Calculated properties

amorphous InGaZnO4 of low density (5.24 g/cm³), Zn atom (bonded to 3 O; to 4 O without the defect; 2.25 Å from the defect) at an O vacancy (charge +2; the missing O was bonded to 1 In, 1 Ga and 1 Zn; nearest metals Zn at 2.2 Å, Ga at 3.0 Å, Zn at 3.4 Å, In at 3.4 Å and Zn at 3.4 Å) by r2SCAN (remark: not checked against measurements; a learned potential made the glass; the structure isn't a minimum in HSE06; includes a lasting rearrangement of the glass; without the cell's charged background, about 0.2 eV higher per unit of positive charge; with the core hole its sign may differ) → initial-state Zn 1s binding energy relative to the average for zinc in the defect-free film 0.19 eV, initial-state Zn 1s core-level shift (CLS) from the same atom's binding energy in the pristine structure 0.47 eV